compound	symmetry	system	theory	E_vac − E_CBM [eV]
antifluorite lithium sulphide (110)	Fm3̄m, #225	4.0 Å thin film	WC	1.7
Ag₂HgGeSeTe₃ (010)	Cm, #8	13.3 Å thin film	DFT-r2SCAN	4.8